Within r²SCAN on r²SCAN+rVV10 geometries, a polar o-phase (Pca21) HfO2 (100) film with 6 layers of metal ions and vacuum on both sides (P ∥ c, bare 1×2 slab cell, 1 Mg-for-Hf substitution(s) and 1 O vacancy per 51 Å², dopants mid-film) (remark: not checked against measurements; the doped film is only metastable; includes a rearrangement of a face) is found to have a ΔE_sol for host + rock-salt MgO → Mg-doped host + monoclinic HfO2 of 1.567 eV per Mg and an absolute difference in vacuum-level step between the doped and undoped films of 0.23 eV.